First-principles data

[MACE-MPA-0 (machine-learned potential)] TiMn₂B [Cmcm]: modulus of rigidity (Hill average) = 106.1 GPa, VRH Young's modulus = 269.6 GPa, highest zone-center phonon frequency of the computed cell = 484.9 cm-1, Hill-averaged Poisson ratio = 0.271, isotropic aggregate VP = 7.174 km s⁻¹, S-wave velocity of the polycrystalline material = 4.022 km s⁻¹
[PET-MAD-S 1.6 (machine-learned potential)] HfZr2Rh3 [Immm]: modulus of rigidity (Hill average) = 50.53 GPa, VRH Young's modulus = 137.6 GPa, Hill-averaged Poisson ratio = 0.362, isotropic aggregate VP = 4.755 km s⁻¹, S-wave velocity of the polycrystalline material = 2.213 km s⁻¹, θD from the mean sound velocity = 283.3 K
[SevenNet-0 (machine-learned potential)] Fe6RuIr [P-6m2], 1 + 1 superlattice: modulus of rigidity (Hill average) = 42.38 GPa, VRH Young's modulus = 116.3 GPa, highest zone-center phonon frequency of the computed cell = 280.9 cm-1, Hill-averaged Poisson ratio = 0.372, isotropic aggregate VP = 4.369 km s⁻¹, S-wave velocity of the polycrystalline material = 1.975 km s⁻¹
[GFN1-xTB (tight binding)] NiAs-type AlAs (remark: doubtful: it relaxed to a cell whose proportions differ from the given one's by over 8%): modulus of rigidity (Hill average) = 26.91 GPa, VRH Young's modulus = 73.07 GPa, elastic stiffness coefficient c11 = 107.8 GPa, elastic stiffness coefficient c12 = 78.35 GPa, elastic stiffness coefficient c13 = 57.22 GPa, elastic stiffness coefficient c33 = 174.1 GPa [experiment: AlAs (F-43m): shear modulus = 42.4 GPa, Young's modulus = 116 GPa]